DFT results

| compound | space group | functional | bare plasma frequency ω_pl [eV] | root-mean-square Fermi velocity [×10⁵ m/s] | ρ_0 × λ [×10⁻¹⁶ Ω m²] | ħω_p,min [eV] | largest intraband plasma frequency [eV] | product of resistivity and electron mean free path along the most favourable axis [×10⁻¹⁶ Ω m²] |
|---|---|---|---|---|---|---|---|---|
| CaFe₂Al₉ | #191 | r²SCAN | 2.59 | 5.82 | 45.9 | 2.33 | 3.04 | 29.7 |
| ordered Ba₂In₀.₅Ga₀.₅ | #123 | r²SCAN+rVV10 | 2.65 | 4.50 | 33.7 | 1.60 | 3.04 | 25.2 |
| TiMo₃ | #11 | r²SCAN | 5.35 | 5.53 | 10.1 | 4.85 | 5.73 | 8.67 |
| Sr₂Zn₃In₄Sn | #115 | r²SCAN | 4.42 | 8.41 | 22.9 | 1.97 | 5.23 | 16.9 |
| HfZrMnRu | #99 | r²SCAN | 4.65 | 4.44 | 10.9 | 4.59 | 4.78 | 10.3 |
| Mo₂N | #166 | r²SCAN | 4.65 | 4.31 | 10.4 | 3.90 | 4.98 | 9.36 |
| ordered Hf₂.₅Zr₂.₅Sb₃ | #38 | r²SCAN | 2.46 | 2.75 | 25.3 | 2.05 | 3.09 | 17.7 |
| Sr₂Au₄Zn₃In | #115 | r²SCAN | 4.94 | 7.28 | 15.3 | 3.75 | 5.44 | 12.5 |
| Fe₅Zn₃ | #25 | r²SCAN | 5.46 | 5.89 | 12.9 | 5.38 | 5.52 | 12.3 |
| HfV₂Fe₉ | #166 | r²SCAN | 2.72 | 2.90 | 23.3 | 2.71 | 2.74 | 21.8 |
| La₄Ir₂S | #12 | r²SCAN | 2.03 | 2.87 | 38.3 | 1.22 | 2.37 | 28.1 |
| YZrIn₆ | #123 | r²SCAN | 5.13 | 8.26 | 16.9 | 5.10 | 5.18 | 16.9 |
| La₅BiSb₄ | #166 | r²SCAN+rVV10 | 1.02 | 4.26 | 207 | 1.02 | 1.03 | 206 |
| La3Rh2 | R-3c | r²SCAN | 2.45 | 3.60 | 32.0 | 2.29 | 2.75 | 25.9 |
| AgPd3Te6 | R3 | r²SCAN+rVV10 | 3.04 | 4.38 | 24.6 | 2.88 | 3.34 | 21.7 |
| Zr12Al3Sb | Pmmm | r²SCAN | 3.07 | 2.91 | 16.2 | 2.76 | 3.26 | 14.7 |